clean germanium (100) surface with p(2×2) dimer buckling, band of the symmetric Hf-N stretch of N bonded to two C and Hf (mixed with the rock of CH3 bonded to N; symmetric N-C stretch of CH3 bonded to N; one mode per cell) at the reacting site after the step Hf(NMe2)4 → Hf(NMe2)3* + NMe2*, cell area 1.3 nm² by r²SCAN+rVV10 (remark: the product may have lower forms) → harmonic frequency 554 cm⁻¹, harmonic frequency of the deuterated isotopologue (D replacing H) 500 cm⁻¹
2H-MoS2 (P6_3/mmc, hexagonal), O-vacancy pair (OS–VMo), 2H polytype, at the measured lattice, charge -2, C1 symmetry, further mode above the host's phonon bands: the only one, largest on an S with 1 S and 2 Mo as neighbours by r2SCAN (remark: the structure may be metastable in r2SCAN) → harmonic vibrational frequency 550 cm⁻¹
(101) surface of α-cristobalite SiO2 with 4.9 Q³ silanols/nm², band of the bend of OH bonded to Hf and Si (one mode per cell) at the reacting site after the step O-Hf(OMe)3* + H2O → O-Hf(OH)(OMe)2* + MeOH (earlier: Hf(OMe)4 monomer binds at O-H and loses OMe as MeOH), cell area 1.6 nm² by rev-vdW-DF2 (remark: such values missed their lab check in r2SCAN+rVV10; the product may have lower forms) → harmonic frequency 969 cm⁻¹
hydroxylated α-Al2O3(0001), with 15.3 bridging OH per nm², band of the Si-O stretch of O bonded to two Al and Si (one mode per cell) at the reacting site before the step O-H* + O-SiMe2(NMe2)* → (O)2SiMe2* + HNMe2 (earlier: SiMe2(NMe2)2 binds at O-H and loses NMe2 as HNMe2), 1.4 nm² cell by r²SCAN+rVV10 (remark: such values missed their lab check in r2SCAN+rVV10) → harmonic frequency 920 cm⁻¹, harmonic frequency of the deuterated isotopologue (D replacing H) 906 cm⁻¹
a-InGaZnO4 (6.9 OH/nm²), band of the bend of OH bonded to Ga (mixed with the bend of OH bonded to two Zn; the lower in wavenumber of 2 such; one mode per cell) at the reacting site before the step O-H* + O-AlCl2* → (O)2AlCl* + HCl (earlier: AlCl3 monomer binds at O-H and loses Cl as HCl), cell area 1.2 nm² by rev-vdW-DF2 (remark: such values missed their lab check in r2SCAN+rVV10; one small patch, and a learned potential made the glass; other bonds also changed, which the equation doesn't show) → harmonic frequency 817 cm⁻¹
uncovered (110) face of molybdenum, band of the rock of CH3 bonded to Mo and Si (the 3rd highest in wavenumber of 3 such; one mode per cell) at the reacting site before the step Cl* + SiMe3* → SiMe3Cl (earlier: SiMe3Cl dissociates at its bond to Cl), cell area 1.1 nm² by PBEsol (remark: such values missed their lab check in r2SCAN+rVV10) → harmonic frequency 674 cm⁻¹
OH/H-terminated GaAs(110) (one OH on each surface Ga, one H on each surface As), gain peak (mostly the O-H stretch of OH bonded to Ga; the lower in wavenumber of 2 such) in the infrared difference spectrum (after less before, reacting groups only, field normal to the surface, 20 cm-1 line width) of the step O-H* + MoO2Cl2 → O-MoO2Cl* + HCl, cell area 1.4 nm² by r²SCAN+rVV10 (remark: the product may have lower forms) → harmonic frequency 3760 cm⁻¹
uncovered (0001) face of ruthenium, band of the skeletal bend at CH2 bonded to C and two Ru (mixed with the symmetric Ru-C stretch of CH2 bonded to C and two Ru; one mode per cell) at the reacting site after the step Et* → CH2=CH2* + H* (earlier: Et is adsorbed alone), cell area 1.0 nm² by r²SCAN+rVV10 (remark: such values missed their lab check in r2SCAN+rVV10; the product may have lower forms) → harmonic frequency 465 cm⁻¹, harmonic frequency of the deuterated isotopologue (D replacing H) 430 cm⁻¹
wurtzite BeO, B-B pair (BBe–BBe), charge 0, C1 symmetry, local vibrational mode: the highest of 2, mainly a stretch of O-B by r2SCAN (remark: its lab check passed, but had no case like this) → harmonic vibrational frequency 1211 cm⁻¹, vibrational frequency in the harmonic approximation with boron-10 substituted for both of the defect's boron-11 atoms 1248 cm⁻¹, ¹⁸O-labelled mode wavenumber in the harmonic approximation (label replacing one ¹⁶O at 1.40 Å from the B of the defect) 1192 cm⁻¹
uncovered (111) face of iridium, band of the rock of CH3 bonded to C (the 3rd highest in wavenumber of 3 such; 4 modes per cell) at the reacting site after the step ZnEt2 → ZnEt* + Et*, cell area 1.0 nm² by r²SCAN+rVV10 (remark: such values missed their lab check in r2SCAN+rVV10; noisy force constants; the product may have lower forms) → intensity-weighted mean harmonic frequency 940 cm⁻¹, harmonic frequency of the deuterated isotopologue (D replacing H) 696 cm⁻¹
Cu2O (Pn-3m), interstitial H, charge +1, Cs symmetry, further mode above the host's phonon bands: the only one, largest on an O with 4 Cu and 1 H as neighbours by r2SCAN (remark: the structure may be metastable in r2SCAN) → harmonic vibrational frequency 681 cm⁻¹
hexagonal La2O3 (P-3m1, trigonal), N-vacancy pair (NO–VO), charge 0, at a 4-fold site of O and a 6-fold site of O, Cs symmetry, local vibrational mode: the only one by r2SCAN (remark: its lab check passed, but had no case like this; may lie within the host's longitudinal optical band) → harmonic vibrational frequency 561 cm⁻¹
pristine m-HfO2(-111) surface, band of the antisymmetric Mo-Cl stretch of Cl bonded to Hf and Mo (mixed with the skeletal bend at Mo bonded to four Cl and two O; one mode per cell) at the reacting site after the step MoCl5 → MoCl4* + Cl*, cell area 1.3 nm² by r²SCAN+rVV10 (remark: such values missed their lab check in r2SCAN+rVV10; the product may have lower forms; less sure, as it couples to atoms that were held) → harmonic frequency 314 cm⁻¹
Si(110) slab with H atoms on the remaining surface sites, band of the symmetric Ga-C stretch of CH3 bonded to Ga (one mode per cell) at the reacting site after the step Ga(CH3)3(g) → Ga(CH3)2* + CH3* (at two bonded surface atoms (bare Si and bare Si)), cell area 1.3 nm² by rev-vdW-DF2 (remark: the product may have lower forms) → harmonic frequency 513 cm⁻¹
NH2/H-terminated GaN(10-10) (one NH2 on each surface Ga, one H on each surface N), loss peak (mostly the scissor of NH2 bonded to Ga) in the infrared difference spectrum (after less before, reacting groups only, field normal to the surface, 20 cm-1 line width) of the step N-H* + SiMe3(NMe2) → N-SiMe3* + HNMe2, cell area 1.0 nm² by r²SCAN+rVV10 (remark: the product may have lower forms) → harmonic frequency 1563 cm⁻¹
cubic Y2O3 (Ia-3, cubic), Si-vacancy pair (SiY–VO), charge +1, C1 symmetry, local vibrational mode: the highest of 3 by HSE06 at r²SCAN's lattice (remark: its lab check passed, but had no case like this) → harmonic vibrational frequency 694 cm⁻¹
2H-WSe2, O-H pair (O_Se–H_i), 2H polytype, at the measured lattice, charge +1, C3v symmetry, local vibrational mode: the 4th highest of 4, 2-fold degenerate by r2SCAN → harmonic vibrational frequency 400 cm⁻¹, harmonic LVM frequency ω after D-for-H substitution at the defect 374 cm⁻¹, ω_harm (¹⁶O→¹⁸O at defect O) 381 cm⁻¹
bare Cu(110), band of the antisymmetric Si-C stretch of CH3 bonded to Si (mixed with the rock of CH3 bonded to Si; one mode per cell) at the reacting site after the step SiMe3(NMe2) → SiMe3* + NMe2*, 1.1 nm² cell by rev-vdW-DF2 (remark: such values missed their lab check in r2SCAN+rVV10; the product may have lower forms) → harmonic frequency 654 cm⁻¹
4H-SiC (P63mc), Mg on Si's site next to vanadium (V, which isn't a vacancy) on Si's site, 4H polytype, charge -1, Cs symmetry, local vibrational mode: the 3rd highest of 5, mostly of atoms other than the defect's Mg, in a phonon gap by PBEsol at r²SCAN's lattice (remark: its lab check passed, but had no case like this; the structure may be metastable in r2SCAN) → harmonic vibrational frequency 694 cm⁻¹
zincblende ZnS(110) surface with one H2S adsorbed per surface Zn atom and 1/3 of the molecules dissociated to SH + H, band of the Hf-Cl stretch of Cl bonded to Hf (mixed with the Zn-S stretch of SH bonded to Hf and Zn; one mode per cell) at the reacting site after the step S-H* + HfCl4 → S-HfCl3* + HCl, cell area 1.2 nm² by r²SCAN+rVV10 (remark: the product may have lower forms) → harmonic frequency 314 cm⁻¹, harmonic frequency of the deuterated isotopologue (D replacing H) 312 cm⁻¹
rhombohedral LaAlO3 (R-3c, rhombohedral), N-Si pair (NO–SiAl), charge +4, C1 symmetry, local vibrational mode: the 2nd highest of 5 found about its light atoms by HSE06 at r²SCAN's lattice (remark: its lab check passed, but had no case like this) → harmonic vibrational frequency 1035 cm⁻¹
β-Si3N4(0001) with NH2 and NH coverages of 6.0 and 6.0 nm⁻², band of the scissor of NH2 bonded to Si (one mode per cell) at the reacting site before the step N-H* + SiHCl3 → N-SiHCl2* + HCl, cell area 1.5 nm² by rev-vdW-DF2 (remark: such values missed their lab check in r2SCAN+rVV10) → harmonic frequency 1479 cm⁻¹
zinc-blende SiGe (F-43m), interstitial O next to interstitial O, an ordered alloy, charge 0, Cs symmetry, local vibrational mode: the 2nd highest of 7, mainly a stretch of Si-O by HSE06 at r²SCAN's lattice → harmonic wavenumber for a supercell of 64 lattice sites with single-k-point sampling 950 cm⁻¹
zircon-type ZrSiO4, Al-H pair (Al_Si–H_i), charge 0, C1 symmetry, local vibrational mode: the 4th highest of 4, mostly of atoms other than the defect's H, in a phonon gap by r2SCAN (remark: its lab check passed, but had no case like this; may lie within the host's longitudinal optical band) → harmonic vibrational frequency 710 cm⁻¹, harmonic LVM frequency ω after D-for-H substitution at the defect 702 cm⁻¹